Calculated properties

| formula | space group | method | remark | ΔEf [eV/atom] |
|---|---|---|---|---|
| Ga2S2Te | I41md | SevenNet-l3i5 (machine-learned potential) | - | -0.6 |
| Al4Co3 | C2/m | GGA-PBEsol | - | -0.4 |
| Al2AsP | P3m1 | PET-OMat-S (machine-learned potential) | - | -0.5 |
| Al5Cu4Pt | C2/m | GGA-PBE | - | -0.4 |
| NbSiC2 | R3m | rVV10 | doubtful: it includes the strain energy of another functional's geometry | 0.1 |
| Y4ScInN6 | P-6m2 | MS2 | doubtful: it includes the strain energy of another functional's geometry | -1.4 |
| Sn4S5Te3 | Cm | PET-OMat-S (machine-learned potential) | - | -0.2 |
| InAlN2 | P3m1 | GGA-PBEsol | - | -0.6 |